First-principles data

[SCAN] H2HgGeO4 in #26: mean electron effective mass = 0.24 electron masses
[PBEsol] ordered SnSe1.25S0.75 in #8, biaxial ε∥ = +1%, (010) plane (remark: doubtful: the gap is so narrow that the bands may be inverted): mean electron effective mass = 0.31 electron masses
[PBEsol] scandium indium gallium sulfide Sc2InGaS6 in #8, biaxial ε∥ = +1%, (001) plane: mean electron effective mass = 0.85 electron masses
[r2SCAN] lead cadmium selenide PbCdSe2 in #166: mean electron effective mass = 0.20 electron masses
[r2SCAN] SnSi6C7 in #160, P = 8 GPa: mean electron effective mass = 0.44 electron masses
[r2SCAN] ordered Cd0.75Hg0.25S in #156, -2% [11-20] uniaxial strain: mean electron effective mass = 0.11 electron masses
[revTPSS] HfGeO4 (hafnium germanate) in #113, biaxial ε∥ = -1.2%, (001) plane: mean electron effective mass = 0.39 electron masses
[PBE] indium gallium aluminum oxide InGa2AlO6 in #146, biaxial ε∥ = -0.75%, (0001) plane: mean electron effective mass = 0.24 electron masses
[PBE+D3(BJ)] MoSSe in P-6m2, -0.75% biaxial strain in the (0001) plane (remark: doubtful): mean electron effective mass = 0.53 electron masses
[PBE+D3(BJ)] AlN in F-43m: mean electron effective mass = 0.37 electron masses
[GFN1-xTB (tight binding)] ordered MoS0.25Se1.75 in #156 (remark: doubtful: it relaxed to a cell whose proportions differ from the given one's by over 8%): mean electron effective mass = 0.89 electron masses
[PBE] Mg2GeSnN4 in #7, biaxial ε∥ = +1%, (001) plane: mean electron effective mass = 0.19 electron masses
[PBEsol] beryllium mercury zinc telluride BeHgZn2Te4 in #5: mean electron effective mass = 0.09 electron masses
[LAK] barium strontium zirconium oxide BaSrZr2O6 in #225: mean electron effective mass = 0.52 electron masses
[PBEsol] magnesium cadmium zinc oxide Mg2CdZn3O6 in #8, +1% biaxial strain in (001), no Poisson relaxation: mean electron effective mass = 0.18 electron masses
[PBE] ordered Sn0.2Si0.8C in #160, applied [1-100]–[0001] shear of +4.5%: mean electron effective mass = 0.39 electron masses
[MS2] lithium magnesium gallium oxide LiMg6GaO8 in #123, -2% [110] uniaxial strain: mean electron effective mass = 0.43 electron masses
[rev-vdW-DF2] Li5PS4Cl2 in Amm2: mean electron effective mass = 1.27 electron masses
[RPBE] Mg2ZnCdO4 in P-4m2, +2% uniaxial strain along [110], other dimensions held: mean electron effective mass = 0.25 electron masses
[PBE] Zn5SSe2Te2 in R3m, -1.2% uniaxial strain along [11-20] (remark: doubtful: the differences between the cells may be largely numerical noise or rounding): mean electron effective mass = 0.09 electron masses
[LDA] yttrium scandium aluminum nitride YScAlN3 in #44 (remark: doubtful): mean electron effective mass = 0.27 electron masses
[PBEsol] Li2SbNbO6 in Amm2 (remark: doubtful): mean electron effective mass = 0.86 electron masses
[PBEsol] strontium scandium niobium oxide Sr2ScNbO6 in #123 (remark: doubtful): mean electron effective mass = 0.42 electron masses
[PBE] lithium tantalum niobium oxide Li2TaNbO6 in #83, P = 6 GPa: mean electron effective mass = 0.46 electron masses